First-principles data

- monoclinic ordered Hf0.5Zr0.5Mo2O8 (space group Pm, No. 6), ε_biax = -0.8% in the (001) plane: r2SCAN strain energy E_s 1.076 meV/atom, mean in-plane normal stress in the tension-positive convention -1.014 GPa
- trigonal CuGe4 (copper germanide) (space group P3121, No. 152): r2SCAN+rVV10 calculated electronic band gap 0.0 eV
- tetragonal BaCa2NP (space group P4/mmm, No. 123), P = 3 GPa: HSE06 calculated electronic band gap 0.5 eV
- trigonal Pd2TeSe6 (space group P-31m, No. 162): HSE06 elastic modulus C44 21.70 GPa, Poisson's ratio ν_H in the Hill approximation 0.308, longitudinal sound velocity v_l (polycrystalline) 3.178 km/s, isotropic aggregate V_S 1.673 km/s, Debye characteristic temperature from elastic data 200.1 K
- monoclinic Rh-Co compound RhCo6 (space group C2/m, No. 12), ε_biax = +1.5% in the (001) plane: r2SCAN (remark: doubtful) strain energy E_s 5.964 meV/atom
- rhombohedral cadmium metastannate, -2.4% [1-100] uniaxial strain: r2SCAN+D3(BJ)-ATM CBM effective mass 0.21 m_e
- cubic YWF6 (yttrium tungsten fluoride) (space group Fm-3m, No. 225), ε_biax = +1% in the (001) plane: r2SCAN mean atomic volume 19 Å³/atom
- rhombohedral Nb-Pt compound Nb6Pt7 (space group R-3m, No. 166): HISS calculated electronic band gap 0.0 eV
- monoclinic CrV3P4 (chromium vanadium phosphide) (space group Pm, No. 6), (001)-plane biaxial strain: +2%, cell clamped out of plane: HSE06 calculated electronic band gap 0.0 eV
- trigonal Sc9Al3O2 (scandium aluminum oxide) (space group P-3m1, No. 164), -1.2% [11-20] uniaxial strain: MACE-MPA-0 (machine-learned potential) strain energy E_s 1.095 meV/atom, stress along the uniaxial loading direction (positive for tension) -1.593 GPa
- Ti8W (space group I4/mmm): rev-vdW-DF2 (remark: doubtful: it includes the strain energy of another functional's geometry) E_f 0.1 eV atom⁻¹
- Hf2CoPd9 (space group P4/mmm): BEEF-vdW mean atomic volume 16 Å³/atom
- trigonal Cd2MgSSe2 (space group P-3m1, No. 164): PBEsol directionally averaged hole effective mass (harmonic mean) 0.401 m_e, Hill shear modulus 37.54 GPa, Hill-averaged Young's modulus 96.18 GPa, elastic modulus C11 123.0 GPa, elastic modulus C12 46.47 GPa
- In3GaAl2As6 (space group Cm), +2.4% biaxial strain in the (001) plane: TPSS median optical transition energy 3.276 eV, strain energy E_s 9.049 meV/atom, mean in-plane normal stress in the tension-positive convention 2.330 GPa
- hexagonal Zr-Ni-In compound Zr6NiIn2 (space group P-62m, No. 189): PBEsol+DMFT largest screened d-shell local moment in the paramagnetic phase 0.042 Bohr magnetons, largest instantaneous d-shell moment m_inst 1.075 Bohr magnetons, quasi-particle mass in units of the bare band mass 1.012
- Ti3Te4 (space group R-3), -1% biaxial strain in the (0001) plane: PBEsol mean atomic volume 27 Å³/atom
- trigonal ordered SnMgS0.5Se1.5 (space group P3m1, No. 156): HSE06 E_f -0.8 eV atom⁻¹
- rhombohedral Fe3N8 (iron nitride) (space group R-3m, No. 166), parallel spins: LDA net magnetic moment μ 0.3 μB per atom
- rhombohedral Ru-Ni-Cu-Al compound RuNi3Cu3Al (space group R3m, No. 160): PET-OMat-S (machine-learned potential) (remark: without LO-TO splitting) maximum zone-center phonon frequency (no LO-TO splitting) 322 cm^-1
- Y4CNS2 (space group P2/m): r2SCAN density of states within about 0.2 eV of the Fermi energy 0.212 states/eV per atom
- AlB2-type manganese diboride, sheared by +3.38% between the [1-100] and [0001] axes: LDA net magnetic moment μ 0.0 μB per atom; vs observed: unstrained MnB2 (AlB2 type, P6/mmm): saturation moment per atom 0.0633 μB
- rhombohedral CdZn3SnO6 (cadmium zinc tin oxide) (space group R3m, No. 160): PBEsol E_f -1.4 eV atom⁻¹
- trigonal ordered Mg0.25Zn0.75Se0.5Te0.5 (space group P3m1, No. 156): TASK CBM effective mass 0.20 m_e
- tetragonal Y-Fe-Ga compound YFeGa (space group P4/nmm, No. 129), ε_biax = +1% in the (110) plane: rMS-RPBEl mean atomic volume 19 Å³/atom